Simulation summary

Q: What does r2SCAN meta-GGA give for the pair of off-center substitutional Cl atoms on Ru sites in hexagonal elemental ruthenium (Ru) [No. 194] (96-site supercell, 3.22 Å apart, on lattice sites 3.79 Å apart, sharing no host neighbours, each Cl beside 3 Ru) (remark: this method missed its lab check on indium's pairs in Cu and Ag; may include binding to the vacancy beside Cl)?
A: The binding energy (positive for attraction) is 0.168 eV.

Task: estimate the r2SCAN+rVV10 result for GaMe3 adsorbed on fluorinated wurtzite ZnO(0001), with 5.6 bridging F per nm² (coverage 0.92 per nm², intact) (remark: the slab has an unscreened polarization field).
Answer: net Bader charge of the adsorbate 0.05 e and adsorption-induced vacuum level shift -0.17 eV